Calculations on tetragonal SnGeO4 (#82) with optPBE-vdW yield a median photon energy of the optical transitions of 8.662 eV.